First-principles data

| compound | symmetry | case | method | formation energy [eV/atom] |
|---|---|---|---|---|
| pyrochlore yttrium hafnate | Fd-3m | - | r2SCAN+rVV10 | -3.89 |
| Ca11 F12 O12 Pb1 | P1 | - | r²SCAN | -3.05 |
| Cl1 Se12 Te4 Zn16 | R3m | no spin | r2SCAN+rVV10 | -0.65 |
| Al1 Co1 Fe14 | Cmmm | - | r²SCAN | -0.07 |